Calculated properties

LDA run on Cs₂CaF₄ in I4/mmm finished: computed lowest direct bandgap = 5.976 eV